{"formula": "initially bare Pd(111), after adsorbing 7.6 H per nm²", "case": "0.79 nm² cell", "xc": "r2SCAN+rVV10", "remark": "from a provisional projection; its electronic state is in doubt; r2SCAN+rVV10's magnetism here may be an artefact", "mean H-Pd ICOHP (added H bonded to 3 Pd, in an fcc hollow) [eV]": -1.69, "mean H-Pd bond order ICOBI (added H bonded to 3 Pd, in an fcc hollow)": 0.25}